Computed values

With DFT (r2SCAN), we obtain for a neutral vacant O site in VMo2O6 [P42/mnm, no. 136] a change of the net moment by a vacancy of 1.85 μB.
Calculations on a neutral vacant Al site in GaAlSb2 [P-4m2, no. 115] with r2SCAN+rVV10 yield a change of the net moment by a vacancy of 0.00 μB.
Calculations on a neutral vacant Te site in MgHgTe2 [R3m, no. 160] with r2SCAN+rVV10 yield a change of the net moment by a vacancy of 0.00 μB.
Calculations on a neutral O vacancy in pyrochlore Bi2Sn2O7 [Fd-3m] with DFT (r2SCAN) yield a change of the net moment by a vacancy of 0.00 μB.
Calculations on a neutral vacant Pt site in Sc2TiPt3 [Immm, no. 71] with DFT (r2SCAN) yield a change of the net moment by a vacancy of 0.00 μB.
With r2SCAN+rVV10, we obtain for a neutral vacant Te site in Hg3In2Te6 [C2, no. 5] a change of the net moment by a vacancy of 0.00 μB.
With r2SCAN+U, we obtain for a neutral vacant Fe site in norbergite-type Fe3BO6 a change of the net moment by a vacancy of 4 μB.
With r2SCAN+rVV10, we obtain for a neutral vacant S site in CdInPS [R3m, no. 160] a change of the net moment by a vacancy of 0.00 μB.